Simulation summary

formula	symmetry	lab value	theory	remark	result
Mn₂OF₃	No. 63	-	r²SCAN+U	-	nearest-neighbour Mn–O distance 1.91 Å; nearest-neighbour Mn–F distance 2.02 Å
Na₄NiTeO₆	No. 2	-	r²SCAN+U	-	site-resolved magnetic moment (Ni) 1.70 μB
Mn3FeCl8	C2/m	-	r²SCAN+U+rVV10	-	convex hull distance ΔE_hull 1 meV atom⁻¹; density 3.09 g/cm^3
YIr₄Si₂	No. 136	-	r2SCAN	-	absorption cross section per unit volume of a small sphere in water from 400 to 700 nm 11 μm²/μm³; absorption cross section per unit volume of a small sphere in water from 700 to 1350 nm 4.4 μm²/μm³
Li₂PO₂N	No. 36	-	r2SCAN	-	non-SOC r2SCAN band gap 6.53 eV
RbBrCl6	C2/m	-	HSE06	-	computed energy band gap 3.2 eV
CaY₄Si₃O₁₃	No. 173	-	r2SCAN	-	splitting of the top two valence bands 0.43 eV
Ti₆RuAs₂	No. 189	-	r2SCAN	-	4p-projected electron count per As site in the occupied bands 3.9; arsenic 4p band centre (filled states only, Fermi level at zero) -4.15 eV
La₃YRu₈P₈	No. 123	-	r2SCAN	-	5d-projected electron count per La site in the occupied bands 2.1; lanthanum 5d band centre (filled states only, Fermi level at zero) -2.99 eV; 4f-projected electron count per La site in the occupied bands 0.2; lanthanum 4f band centre (filled states only, Fermi level at zero) -1.88 eV; 4d-projected electron count per Y site in the occupied bands 2.1; yttrium 4d band centre (filled states only, Fermi level at zero) -3.34 eV
nickel(II) nitrate	No. 148	-	r²SCAN+U	-	net magnetic moment μ 0.2 μB/atom
Ca₂Ir₃Al	No. 194	-	r2SCAN	-	elastic modulus c11 216 GPa; elastic modulus c12 130 GPa; elastic modulus c13 82.8 GPa; elastic modulus c33 226 GPa; elastic modulus c44 37.3 GPa
Y₅Mg₄Ru₄	No. 87	-	r2SCAN	-	mean atoms-in-molecules (AIM) basin volume for Y 17.3 Å3; mean atoms-in-molecules (AIM) basin volume for Mg 8.0 Å3; mean atoms-in-molecules (AIM) basin volume for Ru 39.7 Å3
KNaZrS₃	No. 15	-	r²SCAN+rVV10 shifted to the HSE06 gap	-	lowest photon energy with direct absorption coefficient α_dir ≥ 1 μm⁻¹ 3.04 eV; computed absorption onset energy minus bandgap 0.24 eV; lowest photon energy with direct absorption coefficient α_dir ≥ 10 μm⁻¹ 3.29 eV; coefficient of direct absorption for 589 nm light 0.00 per μm; ideal solar cell efficiency for a 0.5 μm thick absorber with direct absorption only 3.7 %
Ba₅Ru₃O₁₂	No. 62	-	r²SCAN shifted to the HSE06 gap	-	index of refraction for a-polarized light (589 nm) 2.34; real part of the refractive index for E ∥ b at 589 nm 2.27; refractive index n in the crystallographic c direction at λ = 589 nm 2.66
MnV(PO₄)₂	No. 1	-	r²SCAN+U	-	convex hull distance ΔE_hull 17 meV atom⁻¹; density 3.36 g/cm^3
K₄Na₂BiP	No. 187	-	r²SCAN+rVV10	-	computed energy band gap 0.4 eV
alpha-potassium aluminum hydride	-	-	r2SCAN	-	incompressibility 13 GPa
Fe2Al	Immm	-	r2SCAN	-	computed energy band gap 0.0 eV
yttrium tantalate	No. 36	YTaO4 (phase not stated): optical gap = 5.0 eV (luminescence excitation spectrum)	HSE06	-	computed energy band gap 5.2 eV
Sr2RhPtN	P4/mmm	-	r2SCAN	-	formation energy from the elements -0.7 eV per atom
C₁₃H₈CuN₇S	No. 11	-	r²SCAN+rVV10	-	main component V_zz of the EFG tensor at Cu -4.15 ×10²¹ V/m²; copper electric field gradient (EFG) asymmetry parameter 0.62; absolute value of the nuclear quadrupole coupling constant of copper 22.1 MHz; Cu NQR frequency ν_NQR (highest line) 11.7 MHz; main component V_zz of the EFG tensor at S 21.5 ×10²¹ V/m²; sulfur electric field gradient (EFG) asymmetry parameter 0.21
Sr₇Nb₆O₂₁	No. 148	-	r2SCAN	-	strontium 4d density of states at the Fermi energy per eV per strontium atom 0.013; niobium 4d density of states at the Fermi energy per eV per niobium atom 0.55; oxygen 2p density of states at the Fermi energy per eV per oxygen atom 0.027
Ra₂CrTaO₆	No. 225	-	r²SCAN+U	-	main component V_zz of the EFG tensor at Ta -0.046 ×10²¹ V/m²; tantalum electric field gradient (EFG) asymmetry parameter 0.00; absolute value of the nuclear quadrupole coupling constant of tantalum 3.51 MHz; Ta NQR frequency ν_NQR (highest line) 0.751 MHz; main component V_zz of the EFG tensor at O 5.25 ×10²¹ V/m²; oxygen electric field gradient (EFG) asymmetry parameter 0.01
vanadium oxydifluoride	No. 1	-	r²SCAN+U	-	rate of change of the band gap with pressure -44.2 meV/GPa; computed change in band gap per unit volumetric strain 1.04 eV; computed dE_g^dir/d ln V 0.77 eV; logarithmic volume derivative of the magnetic moment 0.01; inverse volume compressibility 23.5 GPa
HfMnAs₂	No. 187	-	r2SCAN	-	main component V_zz of the EFG tensor at Hf -10.8 ×10²¹ V/m²; hafnium electric field gradient (EFG) asymmetry parameter 0.00; absolute value of the nuclear quadrupole coupling constant of hafnium 883 MHz; Hf NQR frequency ν_NQR (highest line) 189 MHz; main component V_zz of the EFG tensor at Mn -0.89 ×10²¹ V/m²; manganese electric field gradient (EFG) asymmetry parameter 0.00
LaSc₃Au₂	No. 26	-	r2SCAN	-	DOS at the Fermi level 0.84 per eV per atom
Ca₂Rh₃Si	No. 166	-	r2SCAN	-	reflectance (λ = 450 nm) 57 %; reflectance (λ = 550 nm) 61 %; reflectance (λ = 633 nm) 59 %; reflectance (λ = 650 nm) 58 %
Sc₂TaAg	No. 123	-	r2SCAN	-	bandwidth of hyperbolic dispersion 0.00 eV; mean interband ε″ (800–2500 nm) 35
Ti₆CP₂	No. 12	-	r2SCAN	-	plasma energy ħω_p 3.00 eV; square root of the mean-square Fermi velocity 2.65 ×10⁵ m/s; ρ_0λ product 15.3 ×10⁻¹⁶ Ω m²; minimum plasma frequency 2.11 eV; largest intraband plasma frequency 4.04 eV; figure of merit ρλ along the optimal transport axis 8.51 ×10⁻¹⁶ Ω m²
Ta₂Nb₅Ir	No. 139	-	r2SCAN	-	cell volume per atom 17 Å³ per atom
C₁₄H₁₂N₂O	No. 2	-	r²SCAN+rVV10 shifted to the HSE06 gap	-	long-wavelength refractive index 1.81; ε_∞ 3.28; index of refraction n for 589 nm light 1.88; optical anisotropy Δn in the long-wavelength limit 0.366; double refraction for 589 nm light 0.452; Abbe's number 13
Na2LaTmTe4	P2/m	-	r²SCAN+rVV10 shifted to the HSE06 gap	4f levels left out	computed absorption onset energy minus bandgap 0.78 eV; lowest photon energy with direct absorption coefficient α_dir ≥ 10 μm⁻¹ 2.85 eV; coefficient of direct absorption for 589 nm light 0.058 per μm; ideal solar cell efficiency for a 0.5 μm thick absorber with direct absorption only 8.0 %